Calculated properties

| compound | symmetry | system | theory | result |
|---|---|---|---|---|
| IrIn2 | Fddd, orthorhombic | -0.8% biaxial strain in the (010) plane | SevenNet-0 (machine-learned potential) | atomic volume 20.5 Å³/atom |
| BaCaZr2O6 | Pm, monoclinic | - | HSE06@PBE | computed direct band gap 5.439 eV |